Relaxed structures from a DFT study of perovskite SrHfO3 with 1 La for Sr and 1 Na for Sr in 8 formula units; lowest arrangement found, stress-free

They can include metastable forms, forms that only their symmetry keeps from distorting, and reference structures, such as a clean host or a free molecule. Many lattices were held, and may come from another functional. Learned potentials proposed many of the starting structures, and made any amorphous part.

A crystal, started in the perovskite structure (Hf8LaNaSr6O24), loosely relaxed in PBEsol with the lattice free:
{"group": "Pm", "cell": {"a": 8.126, "b": 8.121, "c": 8.127, "beta": 90.49}, "sites": [["Hf", "2c", 0.2494, 0.2474, 0.2423], ["Hf", "2c", 0.2509, 0.2484, 0.7465], ["Hf", "2c", 0.7517, 0.2484, 0.747], ["Hf", "2c", 0.7525, 0.2478, 0.2433], ["La", "1b", 0.0221, 0.5, 0.4791], ["Na", "1a", 0.9952, 0, 0.9971], ["O", "1a", 0.2259, 0, 0.6924], ["O", "1a", 0.2942, 0, 0.2788], ["O", "1a", 0.7228, 0, 0.2057], ["O", "1a", 0.7989, 0, 0.7716], ["O", "1b", 0.2015, 0.5, 0.22], ["O", "1b", 0.2781, 0.5, 0.7908], ["O", "1b", 0.7081, 0.5, 0.7149], ["O", "1b", 0.783, 0.5, 0.2987], ["O", "2c", 0.0006, 0.2277, 0.2968], ["O", "2c", 0.0008, 0.2963, 0.7043], ["O", "2c", 0.2137, 0.2123, 0.9951], ["O", "2c", 0.279, 0.2981, 0.4956], ["O", "2c", 0.4999, 0.2891, 0.2134], ["O", "2c", 0.5006, 0.2108, 0.7801], ["O", "2c", 0.7144, 0.2129, 0.4963], ["O", "2c", 0.78, 0.2966, 0.9965], ["Sr", "1a", 0.4839, 0, 0.0073], ["Sr", "1a", 0.4935, 0, 0.5132], ["Sr", "1a", 0.9813, 0, 0.5058], ["Sr", "1b", 0.0125, 0.5, 0.9754], ["Sr", "1b", 0.5141, 0.5, 0.4768], ["Sr", "1b", 0.5204, 0.5, 0.9828]]}

A crystal, started in the perovskite structure (Hf8LaNaSr6O24), relaxed in PBEsol with the lattice free:
{"group": "Pm", "cell": {"a": 8.124, "b": 8.12, "c": 8.131, "beta": 90.54}, "sites": [["Hf", "2c", 0.2514, 0.2516, 0.7461], ["Hf", "2c", 0.2551, 0.2521, 0.2487], ["Hf", "2c", 0.7481, 0.2523, 0.2494], ["Hf", "2c", 0.7504, 0.2519, 0.7436], ["La", "1a", 0.9868, 0, 0.0194], ["Na", "1b", 0.5017, 0.5, 0.499], ["O", "1a", 0.2214, 0, 0.7046], ["O", "1a", 0.2943, 0, 0.276], ["O", "1a", 0.7335, 0, 0.1934], ["O", "1a", 0.805, 0, 0.7823], ["O", "1b", 0.2067, 0.5, 0.2147], ["O", "1b", 0.2763, 0.5, 0.8016], ["O", "1b", 0.7072, 0.5, 0.7224], ["O", "1b", 0.7859, 0.5, 0.2831], ["O", "2c", 0.0013, 0.2898, 0.7092], ["O", "2c", 0.0022, 0.2061, 0.2723], ["O", "2c", 0.2082, 0.2039, 0.9961], ["O", "2c", 0.2833, 0.2877, 0.4966], ["O", "2c", 0.5016, 0.2093, 0.7809], ["O", "2c", 0.5017, 0.277, 0.1972], ["O", "2c", 0.7229, 0.2006, 0.4951], ["O", "2c", 0.792, 0.281, 0.9951], ["Sr", "1a", 0.484, 0, 0.0101], ["Sr", "1a", 0.4861, 0, 0.5178], ["Sr", "1a", 0.9848, 0, 0.5062], ["Sr", "1b", 0.0097, 0.5, 0.9799], ["Sr", "1b", 0.0219, 0.5, 0.4847], ["Sr", "1b", 0.5219, 0.5, 0.9841]]}

A crystal, started in the perovskite structure (Hf8LaNaSr6O24), relaxed in r2SCAN+rVV10 with the lattice free:
{"group": "Pm", "cell": {"a": 8.131, "b": 8.128, "c": 8.133, "beta": 90.39}, "sites": [["Hf", "2c", 0.2521, 0.252, 0.7456], ["Hf", "2c", 0.2552, 0.2525, 0.2491], ["Hf", "2c", 0.7481, 0.2524, 0.2493], ["Hf", "2c", 0.7498, 0.2523, 0.7431], ["La", "1a", 0.9886, 0, 0.016], ["Na", "1b", 0.5027, 0.5, 0.4966], ["O", "1a", 0.2215, 0, 0.7068], ["O", "1a", 0.2901, 0, 0.2766], ["O", "1a", 0.7352, 0, 0.1953], ["O", "1a", 0.8016, 0, 0.7819], ["O", "1b", 0.2101, 0.5, 0.2141], ["O", "1b", 0.2753, 0.5, 0.8002], ["O", "1b", 0.7082, 0.5, 0.7196], ["O", "1b", 0.7829, 0.5, 0.2828], ["O", "2c", 0.0013, 0.2875, 0.7106], ["O", "2c", 0.0022, 0.2102, 0.2727], ["O", "2c", 0.2098, 0.2056, 0.9963], ["O", "2c", 0.2843, 0.2879, 0.4968], ["O", "2c", 0.5015, 0.2106, 0.7808], ["O", "2c", 0.5018, 0.2751, 0.1992], ["O", "2c", 0.7234, 0.2018, 0.4951], ["O", "2c", 0.7901, 0.2813, 0.9949], ["Sr", "1a", 0.4858, 0, 0.0092], ["Sr", "1a", 0.487, 0, 0.5158], ["Sr", "1a", 0.9862, 0, 0.5053], ["Sr", "1b", 0.0096, 0.5, 0.9815], ["Sr", "1b", 0.0194, 0.5, 0.4853], ["Sr", "1b", 0.5203, 0.5, 0.9856]]}

A crystal, started in the perovskite structure (Hf8LaNaSr6O24), relaxed in LDA with the lattice free:
{"group": "Pm", "cell": {"a": 8.055, "b": 8.052, "c": 8.063, "beta": 90.58}, "sites": [["Hf", "2c", 0.2516, 0.2518, 0.7463], ["Hf", "2c", 0.2554, 0.2524, 0.249], ["Hf", "2c", 0.7478, 0.2523, 0.2495], ["Hf", "2c", 0.7502, 0.2519, 0.7433], ["La", "1a", 0.9866, 0, 0.0196], ["Na", "1b", 0.5007, 0.5, 0.5012], ["O", "1a", 0.2201, 0, 0.7037], ["O", "1a", 0.2951, 0, 0.2771], ["O", "1a", 0.7331, 0, 0.1919], ["O", "1a", 0.8061, 0, 0.7818], ["O", "1b", 0.2051, 0.5, 0.2144], ["O", "1b", 0.2771, 0.5, 0.8036], ["O", "1b", 0.7042, 0.5, 0.7207], ["O", "1b", 0.7862, 0.5, 0.2845], ["O", "2c", 0.0013, 0.2913, 0.7078], ["O", "2c", 0.0023, 0.2056, 0.2738], ["O", "2c", 0.2076, 0.2036, 0.9963], ["O", "2c", 0.286, 0.2898, 0.497], ["O", "2c", 0.5016, 0.2077, 0.782], ["O", "2c", 0.5017, 0.2772, 0.1945], ["O", "2c", 0.7218, 0.1986, 0.495], ["O", "2c", 0.7933, 0.282, 0.9949], ["Sr", "1a", 0.4828, 0, 0.011], ["Sr", "1a", 0.4853, 0, 0.5194], ["Sr", "1a", 0.9834, 0, 0.5067], ["Sr", "1b", 0.0106, 0.5, 0.9789], ["Sr", "1b", 0.023, 0.5, 0.4833], ["Sr", "1b", 0.5234, 0.5, 0.9836]]}
